First-principles data

r2SCAN gives strontium tungsten oxide (SrW<sub>2</sub>O<sub>6</sub>) (#12) a theoretical band gap of 1.66 eV. derived from diffusion Monte Carlo on cohesion (with LDA's fixed nodes) and from the RPA on formation and cohesion (on r2SCAN's orbitals) predicts that calcium magnesium phosphide (CaMg<sub>2</sub>P<sub>2</sub>) (#164) has a shortfall of the RPA's cohesive energy of 0.09 eV per atom.